non-crystalline Si<sub>3</sub>N<sub>4</sub> with 4.3 surface NH<sub>2</sub> and 4.3 surface NH per square nanometer, HfCl4 adsorbed on a full inhibitor layer of 2,2,6,6-tetramethyl-3,5-heptanedione (enol) (bound by Hthd + NH2* → C11H19O2* + NH3; 1.7 per nm²), less one molecule per cell,, A = 1.16 nm², P = 10 Pa by transition-state theory on HSE06-D3(BJ)//r²SCAN+rVV10 (remark: not checked against measurements; one patch of a glass that a learned potential made; the reference layer relaxed to a lower form; the slab has a lower form; with estimated vibrations) => log10 of the equilibrium fractional coverage by the intact molecule, ignoring reactions (250 °C) 0.0
clean tungsten (110) surface, tetrakis(dimethylamido)hafnium adsorbed on a full inhibitor layer of trichloro(propyl)silane (bound by Si(nPr)Cl3 → SiC3H7* + 3 Cl*; 1.3 per nm²), A = 1.48 nm², P = 10 Pa by transition-state theory on rev-vdW-DF2//r²SCAN+rVV10 (remark: not checked against measurements; the inhibitors move aside, over an unknown barrier; with estimated vibrations) => log10 of the equilibrium fractional coverage by the intact molecule, ignoring reactions (250 °C) -7.7
amorphous SiO<sub>2</sub> with 4.1×10¹⁴ OH/cm², C6H6 adsorbed, A = 1.45 nm², P = 10 Pa by transition-state theory on rev-vdW-DF2//r²SCAN+rVV10 (remark: not checked against measurements; one patch of a glass that a learned potential made; the slab has a lower form) => log10 of the equilibrium fractional coverage by the intact molecule, ignoring reactions (250 °C) -5.8
clean molybdenum (110) surface, bis(ethylbenzene)molybdenum adsorbed on a full inhibitor layer of acetic acid (bound by AcOH → C2H3O* + O* + ½ H2; 3.9 per nm²), A = 1.54 nm², P = 10 Pa by transition-state theory on optB88-vdW//r²SCAN+rVV10 (remark: not checked against measurements; its electronic state is in doubt; with estimated vibrations) => log10 of the equilibrium fractional coverage by the intact molecule, ignoring reactions (250 °C) -1.3
bare amorphous Al2O3, MoOCl4 adsorbed, 1.11 nm² cell, gas at 10 Pa by transition-state theory on HSE06-D3(BJ)//r²SCAN+rVV10 (remark: not checked against measurements; one patch of a glass that a learned potential made; the adsorbed molecule has a nearly broken bond) => log10 of the equilibrium fractional coverage by the intact molecule, ignoring reactions (250 °C) 0.0
clean TiN(100), WCl5 adsorbed on a full inhibitor layer of acetylacetone (enol) (bound by Hacac → C5H7O2* + ½ H2; 3.4 per nm²), less one molecule per cell,, A = 1.78 nm², P = 10 Pa by transition-state theory on optB88-vdW//r²SCAN+rVV10 (remark: not checked against measurements; with estimated vibrations) => log10 of the equilibrium fractional coverage by the intact molecule, ignoring reactions (400 °C) 0.0
(0001) surface of ruthenium with all fcc hollow sites occupied by hydrogen atoms, butanethiol adsorbed, A = 1.01 nm², P = 10 Pa by transition-state theory on r²SCAN+rVV10 (remark: not checked against measurements) => log10 of the equilibrium fractional coverage by the intact molecule, ignoring reactions (250 °C) -7.2